DFT results

We ran HSE06 hybrid DFT on the (110) surface of Mo-Pt compound MoPt$_3$ (Pmmm, #47) (6.8 Å slab) and found that its density of states within about 0.2 eV of the Fermi level is 0.592 states/eV per atom.
We ran MACE-MPA-0 (machine-learned potential) on the (100) surface of Mn-Co compound MnCo$_3$ (I4/mmm, #139) (3.5 Å slab) and found that its surface energy is 2.17 J/m².